Relaxed structures from a DFT study of the As vacancy at the perfect screw dislocation in GaAs (F-43m)

They can include metastable forms and reference structures, such as a clean host or a free molecule. Learned potentials proposed many of the starting structures, and made any amorphous part.

The defect in the dipole's cell (As287Ga288, charge +3), relaxed in r2SCAN:
575
Lattice="21.2493 -19.6576 2.0034 20.655 19.6576 -2.0062 0 0 16.0337" pbc="T T T"
Ga 30.113 10.237 -0.987
As 13.839 9.348 -0.751
As 27.79 9.444 -0.775
Ga 13.834 6.891 -0.682
As 25.482 6.182 -0.596
Ga 16.152 10.181 -0.601
Ga 23.125 10.259 -0.586
As 16.147 12.639 -0.556
Ga 25.429 13.554 -0.606
As 18.511 6.129 -0.517
Ga 20.821 6.967 -0.507
As 20.809 9.424 -0.542
As 23.112 12.719 -0.515
Ga 18.457 13.479 -0.474
Ga 18.54 3.675 -0.373
As 18.426 15.935 -0.312
Ga 20.726 16.786 -0.293
Ga 33.43 0.344 0.02
Ga 40.687 0.402 0.035
As 20.635 19.236 -0.021
Ga 5.777 0.483 0.111
As 25.746 -3.625 0.383
Ga 14.12 -2.949 0.382
As 5.682 2.924 0.387
Ga 35.976 3.624 0.436
Ga 28.055 -2.748 0.481
As 33.652 2.794 0.596
Ga 7.999 3.695 0.622
As 11.851 -3.876 0.692
As 8.007 6.162 0.736
Ga 11.812 -6.291 0.77
As 30.405 -6.949 0.852
Ga 31.306 6.948 0.874
As 10.334 9.398 0.986
As 31.293 9.405 0.967
As 9.46 -6.966 1.111
Ga 28.999 3.644 1.105
As 28.996 6.117 1.132
Ga 10.328 6.935 1.064
Ga 32.713 -6.155 1.199
Ga 12.662 10.175 1.206
As 32.689 -3.626 1.325
As 12.723 2.788 1.326
Ga 26.623 10.271 1.264
As 26.617 12.736 1.349
As 15.014 6.096 1.367
Ga 24.308 6.993 1.415
As 17.32 9.383 1.42
As 24.3 9.451 1.399
Ga 14.978 13.462 1.433
Ga 7.035 -2.766 1.522
As 26.689 2.898 1.51
Ga 15.026 3.636 1.514
As 21.995 6.159 1.502
Ga 17.328 6.925 1.465
Ga 19.632 10.219 1.464
As 19.618 12.677 1.525
Ga 21.928 13.516 1.513
As 4.734 -3.64 1.582
Ga 35.034 -2.874 1.607
Ga 22.02 3.703 1.634
As 10.707 -0.562 1.66
As 19.717 2.856 1.663
As 21.887 15.971 1.685
Ga 26.842 0.459 1.776
As 24.515 -0.384 1.938
As 34.811 -0.432 1.949
Ga 12.942 0.373 1.916
As 17.514 -0.445 2.016
Ga 2.262 0.437 2.006
Ga 19.809 0.407 1.957
Ga 37.17 0.389 2.031
As 6.946 -0.331 2.096
As 19.992 -16.804 2.302
Ga 22.298 -15.955 2.311
As 22.226 -3.674 2.286
Ga 17.572 -2.898 2.274
Ga 24.533 -2.827 2.321
As 19.936 -6.975 2.445
Ga 22.248 -6.134 2.45
As 15.271 -3.745 2.402
As 37.159 2.829 2.397
Ga 4.527 3.729 2.408
As 22.281 -13.498 2.451
Ga 17.627 -12.735 2.497
Ga 24.593 -12.662 2.522
As 17.626 -10.274 2.547
Ga 19.94 -9.437 2.498
Ga 15.281 -6.2 2.54
As 15.31 -13.569 2.593
As 24.595 -10.2 2.553
As 26.914 -6.902 2.614
As 29.25 -3.63 2.632
Ga 10.607 -2.908 2.611
Ga 26.907 -9.363 2.686
As 9.171 3.014 2.724
Ga 32.535 3.653 2.714
Ga 12.969 -9.474 2.755
As 12.969 -7.024 2.77
Ga 29.243 -6.108 2.804
As 32.478 6.111 2.827
Ga 30.116 10.244 3.019
Ga 9.066 0.609 3.068
As 11.52 6.108 3.135
As 33.917 -7.024 3.204
Ga 8.288 -6.097 3.178
As 30.158 2.999 3.165
Ga 11.521 3.64 3.23
Ga 27.812 6.95 3.187
As 27.799 9.421 3.22
Ga 13.837 6.921 3.331
As 13.826 9.386 3.265
As 8.308 -3.626 3.359
Ga 31.517 -2.942 3.405
As 25.484 6.172 3.404
Ga 16.146 10.195 3.408
Ga 23.12 10.252 3.419
Ga 25.423 13.547 3.392
Ga 25.5 3.719 3.524
As 18.503 6.117 3.49
Ga 20.814 6.958 3.498
As 20.805 9.416 3.464
As 16.133 12.655 3.454
As 23.108 12.711 3.49
Ga 18.446 13.488 3.538
As 36.206 -3.738 3.587
Ga 3.534 -2.834 3.645
As 16.218 2.815 3.575
As 23.197 2.886 3.65
Ga 18.528 3.66 3.633
Ga 38.51 -2.895 3.71
As 18.408 15.946 3.703
Ga 20.711 16.793 3.723
Ga 23.299 0.437 3.907
Ga 29.875 0.745 3.864
As 3.369 -0.393 3.997
As 21.005 -0.417 3.964
As 27.793 -0.399 3.968
As 38.424 -0.444 3.97
Ga 16.266 0.375 3.96
Ga 40.723 0.404 4.012
As 20.61 19.242 4.013
As 13.938 -0.477 4.064
Ga 5.64 0.44 4.075
Ga 33.931 0.409 4.127
As 23.472 -16.771 4.293
Ga 18.819 -15.994 4.336
As 18.746 -3.718 4.289
Ga 21.046 -2.867 4.256
Ga 18.767 -6.175 4.442
As 25.692 -3.646 4.403
Ga 14.075 -2.922 4.387
As 5.702 2.909 4.397
As 18.801 -13.536 4.482
As 25.758 -13.473 4.533
Ga 21.113 -12.697 4.464
As 21.107 -10.237 4.506
Ga 23.421 -9.402 4.542
As 16.457 -7.013 4.529
As 23.412 -6.941 4.481
Ga 28.012 -2.85 4.528
As 31.73 -0.614 4.503
Ga 35.997 3.651 4.465
Ga 14.151 -12.753 4.642
Ga 16.461 -9.47 4.567
Ga 25.725 -6.109 4.576
As 33.687 2.814 4.649
Ga 28.073 -12.657 4.703
As 14.148 -10.302 4.712
As 28.074 -10.203 4.711
As 11.741 -3.658 4.676
Ga 7.992 3.833 4.682
Ga 11.758 -6.144 4.769
As 7.984 6.255 4.76
Ga 30.4 -9.433 4.942
As 30.411 -6.977 4.863
Ga 31.299 6.948 4.892
As 10.336 9.408 4.997
As 31.29 9.406 4.972
As 9.449 -6.949 5.125
Ga 10.331 6.95 5.072
Ga 32.76 -6.306 5.209
As 28.97 6.173 5.191
As 32.805 -3.886 5.304
Ga 28.932 3.727 5.3
Ga 12.66 10.184 5.255
Ga 26.614 10.267 5.254
As 12.719 2.737 5.366
As 15.01 6.078 5.372
Ga 24.305 6.986 5.421
As 17.318 9.381 5.424
As 24.296 9.444 5.401
As 26.603 12.726 5.351
Ga 7.052 -2.808 5.497
Ga 15.026 3.611 5.53
As 21.993 6.154 5.505
Ga 17.325 6.919 5.474
Ga 19.633 10.218 5.47
As 19.62 12.679 5.53
Ga 14.972 13.45 5.463
Ga 21.933 13.519 5.519
As 4.737 -3.655 5.583
Ga 35.075 -2.944 5.619
As 26.629 2.917 5.559
Ga 22.018 3.699 5.641
Ga 9.029 0.556 5.677
As 19.715 2.853 5.665
As 21.894 15.978 5.69
Ga 19.801 0.403 5.92
Ga 26.628 0.484 5.924
As 17.514 -0.455 5.956
As 35.136 -0.499 6.002
As 6.817 -0.387 6.029
As 24.369 -0.394 5.988
Ga 12.851 0.332 6.131
Ga 2.255 0.436 6.056
Ga 37.377 0.383 6.055
As 20 -16.805 6.306
Ga 22.302 -15.961 6.315
As 22.199 -3.684 6.302
Ga 17.562 -2.905 6.265
Ga 24.497 -2.837 6.347
As 15.263 -3.753 6.381
As 37.195 2.819 6.402
Ga 4.524 3.727 6.392
As 22.285 -13.504 6.459
Ga 17.634 -12.726 6.509
Ga 24.595 -12.667 6.532
Ga 19.938 -9.437 6.51
As 19.927 -6.978 6.46
Ga 15.278 -6.209 6.535
Ga 22.235 -6.142 6.463
As 15.32 -13.554 6.616
As 17.625 -10.269 6.562
As 24.587 -10.211 6.561
As 26.895 -6.938 6.616
As 29.231 -3.685 6.631
Ga 12.964 -9.474 6.73
Ga 26.904 -9.397 6.689
As 12.96 -7.02 6.717
As 9.165 2.87 6.656
Ga 29.216 -6.144 6.8
Ga 10.607 -3.01 6.823
Ga 32.437 3.649 6.768
As 32.464 6.111 6.841
As 31.674 -0.646 7.023
Ga 30.111 10.241 7.03
As 10.694 -0.585 7.082
As 11.506 6.1 7.138
Ga 8.268 -6.107 7.196
Ga 31.571 -3.071 7.22
As 30.123 2.849 7.241
Ga 11.476 3.638 7.205
Ga 27.772 7.026 7.212
As 27.78 9.469 7.23
As 33.905 -7.018 7.282
Ga 13.836 6.89 7.338
As 13.839 9.346 7.271
As 8.267 -3.648 7.396
As 25.466 6.189 7.423
Ga 16.151 10.183 7.42
Ga 23.127 10.255 7.427
Ga 25.43 13.55 7.403
As 18.514 6.125 7.498
Ga 20.826 6.961 7.509
As 20.811 9.42 7.472
As 16.143 12.641 7.469
As 23.113 12.716 7.498
Ga 18.452 13.48 7.547
As 36.195 -3.755 7.638
Ga 3.545 -2.826 7.648
As 16.246 2.819 7.592
Ga 18.546 3.67 7.645
Ga 25.471 3.739 7.576
Ga 38.494 -2.901 7.74
As 23.171 2.892 7.672
As 18.414 15.936 7.716
Ga 20.714 16.786 7.731
As 27.759 -0.397 7.944
Ga 33.818 0.326 7.939
Ga 23.188 0.444 7.947
As 3.459 -0.382 8.018
As 20.911 -0.418 7.988
Ga 16.442 0.382 7.965
As 20.616 19.235 8.027
As 14.195 -0.498 8.052
As 38.42 -0.457 8.069
Ga 40.704 0.4 8.066
Ga 5.768 0.481 8.132
As 23.466 -16.768 8.307
Ga 18.836 -15.984 8.346
As 18.717 -3.716 8.298
Ga 21.015 -2.869 8.267
Ga 29.962 0.56 8.288
As 25.679 -3.664 8.404
Ga 14.123 -2.949 8.398
As 5.679 2.923 8.407
As 18.81 -13.532 8.489
As 25.761 -13.473 8.545
Ga 21.118 -12.696 8.47
As 21.108 -10.24 8.514
As 16.44 -7.008 8.541
As 23.406 -6.949 8.49
Ga 18.75 -6.175 8.453
Ga 27.979 -2.816 8.489
Ga 35.976 3.619 8.451
Ga 16.448 -9.467 8.579
Ga 23.419 -9.406 8.551
Ga 25.717 -6.12 8.578
As 33.669 2.745 8.614
Ga 7.998 3.693 8.64
Ga 14.135 -12.737 8.655
Ga 28.068 -12.637 8.748
As 14.126 -10.276 8.72
As 28.074 -10.187 8.737
As 11.853 -3.874 8.707
Ga 11.813 -6.29 8.786
As 8.006 6.16 8.754
As 30.401 -6.962 8.868
Ga 31.294 6.967 8.904
Ga 30.407 -9.425 8.956
As 10.335 9.395 9.004
As 31.295 9.422 8.985
As 9.46 -6.962 9.126
Ga 10.327 6.933 9.083
Ga 32.701 -6.153 9.237
Ga 28.953 3.832 9.22
As 28.948 6.254 9.182
Ga 12.663 10.17 9.233
As 12.727 2.787 9.344
Ga 26.618 10.283 9.283
As 32.674 -3.672 9.369
As 15.018 6.092 9.384
Ga 24.307 6.999 9.445
As 17.323 9.38 9.436
As 24.299 9.456 9.418
As 26.617 12.744 9.364
Ga 7.035 -2.766 9.537
Ga 15.031 3.634 9.531
As 21.995 6.159 9.525
Ga 17.333 6.922 9.482
Ga 19.637 10.216 9.48
As 19.621 12.674 9.541
Ga 14.972 13.463 9.463
Ga 21.931 13.513 9.529
As 4.734 -3.643 9.595
Ga 35.004 -2.916 9.633
As 26.665 2.914 9.551
As 10.712 -0.561 9.675
As 19.718 2.855 9.69
Ga 22.019 3.703 9.671
As 21.888 15.968 9.702
Ga 12.949 0.373 9.933
Ga 26.584 0.451 9.887
As 34.831 -0.485 10.022
As 17.513 -0.445 10.045
As 24.328 -0.392 9.985
Ga 2.248 0.434 10.038
Ga 19.806 0.408 10.001
As 6.947 -0.331 10.112
Ga 37.161 0.37 10.075
As 20 -16.805 10.322
Ga 22.303 -15.955 10.33
As 22.187 -3.689 10.305
Ga 17.572 -2.899 10.297
Ga 24.48 -2.833 10.338
As 15.271 -3.743 10.421
As 37.158 2.817 10.411
Ga 4.525 3.729 10.428
As 22.283 -13.499 10.47
Ga 17.626 -12.738 10.513
Ga 24.593 -12.664 10.54
Ga 19.934 -9.443 10.516
As 19.922 -6.984 10.465
Ga 22.23 -6.144 10.469
As 15.312 -13.576 10.61
As 17.621 -10.279 10.566
As 24.591 -10.204 10.571
As 26.905 -6.909 10.625
Ga 15.281 -6.198 10.559
As 29.243 -3.634 10.601
Ga 10.611 -2.906 10.627
Ga 26.903 -9.367 10.702
As 9.172 3.014 10.741
Ga 32.482 3.653 10.735
Ga 12.97 -9.466 10.774
As 12.971 -7.017 10.788
Ga 29.229 -6.103 10.803
Ga 30.059 0.592 10.823
As 32.485 6.116 10.833
Ga 30.117 10.262 11.039
Ga 9.068 0.609 11.082
As 33.917 -7.032 11.225
Ga 8.29 -6.092 11.193
As 30.137 3.006 11.153
Ga 11.522 3.639 11.247
As 11.522 6.107 11.152
Ga 27.792 7.015 11.245
Ga 13.84 6.915 11.349
As 13.831 9.378 11.283
As 27.79 9.469 11.257
As 8.311 -3.622 11.373
Ga 31.483 -2.801 11.381
As 25.481 6.187 11.438
Ga 16.15 10.191 11.425
Ga 23.122 10.254 11.44
Ga 25.427 13.544 11.413
As 18.505 6.116 11.51
Ga 20.817 6.958 11.52
As 20.808 9.416 11.483
As 16.139 12.65 11.472
As 23.111 12.711 11.507
As 36.184 -3.737 11.627
As 16.22 2.815 11.596
Ga 25.511 3.729 11.558
Ga 18.45 13.486 11.554
Ga 38.485 -2.896 11.738
Ga 3.535 -2.839 11.661
As 23.206 2.893 11.69
Ga 18.53 3.66 11.658
As 18.408 15.943 11.718
Ga 20.711 16.79 11.739
As 27.911 -0.297 11.837
As 38.355 -0.451 12.047
As 3.372 -0.397 12.017
As 21.002 -0.41 12.027
Ga 16.27 0.376 11.988
Ga 23.293 0.447 12.006
As 20.607 19.24 12.03
As 13.941 -0.475 12.086
Ga 5.642 0.439 12.092
Ga 40.671 0.397 12.061
Ga 33.705 0.321 12.163
As 23.469 -16.772 12.316
As 18.746 -3.715 12.314
Ga 21.046 -2.863 12.289
Ga 18.814 -15.998 12.35
As 25.675 -3.634 12.404
Ga 14.079 -2.919 12.407
Ga 27.948 -2.723 12.382
As 31.443 -0.533 12.443
As 5.703 2.909 12.415
As 18.8 -13.54 12.498
Ga 21.111 -12.697 12.481
As 21.107 -10.237 12.523
As 16.459 -7.01 12.549
As 23.413 -6.936 12.497
Ga 18.767 -6.172 12.465
Ga 35.972 3.634 12.466
As 25.758 -13.473 12.551
Ga 16.462 -9.466 12.586
Ga 23.42 -9.399 12.558
Ga 25.726 -6.096 12.582
As 33.673 2.782 12.637
Ga 14.151 -12.747 12.655
Ga 28.073 -12.656 12.72
As 14.151 -10.297 12.727
As 28.076 -10.2 12.726
As 11.744 -3.652 12.694
Ga 7.993 3.834 12.699
Ga 11.761 -6.136 12.787
As 7.985 6.256 12.776
As 30.412 -6.968 12.865
Ga 31.303 6.966 12.894
Ga 30.402 -9.428 12.955
As 10.337 9.414 13.01
As 31.296 9.421 12.984
As 9.452 -6.934 13.143
Ga 10.332 6.953 13.087
Ga 32.755 -6.282 13.215
Ga 29.003 3.722 13.232
As 28.986 6.178 13.2
As 32.787 -3.837 13.259
Ga 12.661 10.186 13.265
Ga 26.614 10.277 13.295
As 12.718 2.737 13.383
As 15.011 6.076 13.39
Ga 24.306 6.994 13.447
As 17.321 9.379 13.44
As 24.296 9.451 13.427
As 26.603 12.733 13.381
Ga 7.056 -2.808 13.512
Ga 15.025 3.61 13.548
As 21.994 6.16 13.531
Ga 17.325 6.918 13.49
Ga 19.635 10.218 13.487
As 19.625 12.677 13.545
Ga 14.978 13.454 13.476
Ga 21.937 13.519 13.536
As 4.742 -3.657 13.599
As 26.702 2.916 13.565
Ga 35.043 -2.912 13.658
Ga 9.032 0.557 13.69
As 19.719 2.856 13.692
Ga 22.022 3.705 13.667
As 21.902 15.977 13.701
Ga 26.904 0.474 13.923
As 17.518 -0.45 13.99
As 6.822 -0.387 14.043
As 24.552 -0.355 14.024
Ga 19.805 0.407 13.969
As 34.895 -0.491 14.11
Ga 12.847 0.332 14.149
Ga 2.253 0.436 14.072
Ga 37.197 0.363 14.119
As 19.986 -16.808 14.327
Ga 22.293 -15.963 14.334
As 22.231 -3.665 14.324
Ga 17.567 -2.9 14.29
As 15.267 -3.749 14.402
Ga 24.533 -2.8 14.368
As 37.16 2.813 14.418
Ga 4.523 3.728 14.408
As 22.283 -13.504 14.477
Ga 17.63 -12.729 14.523
Ga 24.595 -12.663 14.549
Ga 19.942 -9.431 14.528
As 19.939 -6.97 14.478
Ga 22.251 -6.126 14.482
As 15.318 -13.564 14.625
As 17.63 -10.269 14.579
As 24.592 -10.203 14.577
As 26.905 -6.92 14.626
Ga 15.282 -6.203 14.553
As 29.181 -3.65 14.589
Ga 12.969 -9.465 14.744
Ga 26.911 -9.387 14.703
As 12.964 -7.012 14.734
As 9.165 2.87 14.672
Ga 32.489 3.702 14.722
Ga 29.232 -6.135 14.806
Ga 10.607 -3.01 14.841
As 32.486 6.147 14.84
As 10.691 -0.585 15.1
As 30.24 2.756 15.097
Ga 8.268 -6.104 15.217
Ga 31.509 -3.306 15.203
Ga 30.858 0.274 15.184
Ga 11.475 3.64 15.221
As 11.505 6.102 15.153
Ga 27.802 6.991 15.229
As 33.91 -7.011 15.28
As 8.267 -3.646 15.415
Ga 25.501 3.728 15.547
As 36.195 -3.748 15.648
As 16.242 2.821 15.61
Ga 3.552 -2.827 15.662
As 23.199 2.889 15.685
Ga 38.495 -2.902 15.753
As 28.289 -0.339 15.933
As 3.47 -0.382 16.025
As 20.984 -0.406 16.009
Ga 16.429 0.385 15.984
Ga 23.295 0.438 15.958
As 14.187 -0.498 16.071
As 38.393 -0.456 16.063
As 23.464 -16.768 16.324
As 18.738 -3.706 16.317
Ga 21.041 -2.857 16.287
Ga 18.813 -15.995 16.362
As 18.802 -13.538 16.506
Ga 21.114 -12.695 16.487
As 21.115 -10.234 16.53
As 23.433 -6.929 16.506
Ga 18.762 -6.165 16.47
As 25.762 -13.471 16.562
Ga 16.457 -9.456 16.594
Ga 23.428 -9.393 16.568
As 16.45 -6.999 16.557
Ga 25.75 -6.09 16.596
Ga 14.153 -12.72 16.662
As 14.137 -10.263 16.734
Ga 28.07 -12.633 16.764
As 28.077 -10.18 16.753
Ga 30.411 -9.421 16.971
